DFT results

[LDA] Zr3S5Te [P31m, trigonal], sheet, thickness 1 layer: electron affinity = 5.36 eV
[r2SCAN] CaPdSnGe [Cmc21]: mean distance from Ge to its 12 nearest neighbours = 3.128 Å
[r2SCAN+rVV10] Mo3Ta2S5Se5 [P1, triclinic]: density of states within about 0.4 eV of the Fermi level = 0.365 states/eV per atom
[HSE12s] tetragonal perovskite cesium strontium chloride (100) surface, 7.8 Å thin film: electron affinity = 1.62 eV
[LDA] Y3Ir2AgIn3 [P31m], Pd substituting for Ir, 1 in 6: density of states within about 0.4 eV of the Fermi level = 0.600 states/eV per atom
[HSE06] L21 InAu2Dy: density of states within about 0.2 eV of the Fermi level = 1.802 states/eV per atom, spin polarisation near the Fermi level = -83.65 %, largest spin moment on one atom = 5.023 μB
[PBEsol+DMFT] AlCo4Ti3 [P4/mmm, tetragonal]: largest lasting moment of a d shell in the paramagnet = 0.402 μB, largest instantaneous moment of a d shell = 1.609 μB
[r2SCAN] Zr8Sc [I4/mmm, tetragonal]: formation energy = 0.05 eV/atom
[HISS] Zn2Mg2Se3Te (010) surface [Cm, monoclinic], 6.3 Å thin film: electron affinity = 3.07 eV
[r2SCAN] MgVO3 [Cmcm]: formation energy = -2.86 eV/atom
[LDA] Ga4N3As (010) surface [Cm, monoclinic], 8.4 Å thin film: theoretical smallest direct gap = 0.497 eV
[PBEsol+U] magnesium chromate(VI) (MgCrO4) [C2/m, monoclinic], neutral Mg vacancy (site 2 of 2), 24-atom simulation cell (remark: doubtful): theoretical widest gap near the Fermi level = 2.116 eV
[TM] Al5Ni3PtRu [P4mm, tetragonal], Zn dopant on an Al site (site 2 of 5), 1/20 substitution (remark: doubtful: it includes the strain energy of another functional's geometry): substitution energy = 0.71 eV
[HISS] Sn3TiSr (11-20) surface [P6_3/mmc, hexagonal], 10.4 Å thin film: work function = 4.18 eV
[SevenNet-l3i5 (machine-learned potential)] UPTe (100) surface [I4/mmm, tetragonal], 6.0 Å thin film: surface energy = 0.80 J/m2
[r2SCAN] MgCdHg3S5 [R3m], (11-20) surface, 6.2 Å film: ionization potential = 5.94 eV
[LDA+SOC] D022 tantalum trialuminide: density of states within about 0.4 eV of the Fermi level = 0.182 states/eV per atom
[rev-vdW-DF2] Sn4AgPd (101) surface [P4/mmm, tetragonal], 11.4 Å thin film (remark: doubtful): density of states within about 0.2 eV of the Fermi level = 0.460 states/eV per atom
[HSE06] Au3In3Sb [R-3], (0001) surface, 11.2 Å film: work function = 4.21 eV
[r2SCAN] Sc3GaAlN5 [Imm2]: hole mass (harmonic mean over directions) = 0.441 m_e
[HISS] Ag2KPSe4 (100) surface [I-42m, tetragonal], 13.7 Å thin film: electron affinity = 3.30 eV
[SevenNet-l3i5 (machine-learned potential)] Al3NiRh2TiHf2 [Amm2, orthorhombic], neutral Rh vacancy, 27-atom supercell, referenced to the pure elements: formation energy = 2.41 eV
[PBEsol] CoIn6 [P4/mmm]: volume = 22.5 Å³/atom
[PBEsol] Mg2Sr5Ba5 [C2/m, monoclinic], neutral Sr vacancy (12-fold site), 36-atom supercell, referenced to the pure elements: formation energy = 1.00 eV
[r2SCAN+D3(BJ)-ATM] Mo2SSe2Te, Br dopant on a S site in a sheet, 16.7% Br-doped (remark: doubtful: the cells may be in different spin or electronic states, so their differences needn't come from the stated change): work function = 3.65 eV
[HSE06] disilicon carbide (Si2C) [I-4m2, tetragonal], (100)-oriented surface, 9.7 Å thin film (remark: doubtful: it includes the strain energy of another functional's geometry): surface energy = 1.51 J/m2
[HSE06] In9Rh2 (001) surface [P2_1/c, monoclinic], 4.8 Å thin film: density of states within about 0.2 eV of the Fermi level = 0.428 states/eV per atom
[PBEsol] PdBaN [P4_2/mmc, tetragonal], C dopant on a N site, 1/8 substitution: substitution energy = 1.63 eV
[r2SCAN] Hf2ZrAl [P4/mmm], Si substituting for Al, 1 in 8: lattice constant a = 4.331 Å, lattice constant c = 4.330 Å, mean distance from the doped site to its 12 nearest neighbours = 3.034 Å, change in volume per atom = -0.654 %
[MS-B86bl] plutonium (Pu) [Fddd, orthorhombic], (010)-oriented surface, 4.1 Å thin film: work function = 2.98 eV
[HSE12s] Rh2MnTi3 [P4/mmm, tetragonal]: density of states within about 0.4 eV of the Fermi level = 0.523 states/eV per atom
[r2SCAN+D3(BJ)] PtSn2TiS8 [P2/m, monoclinic], neutral S vacancy (next to 2 Sn and 1 Ti), 24-atom supercell, referenced to the pure elements: formation energy = 1.78 eV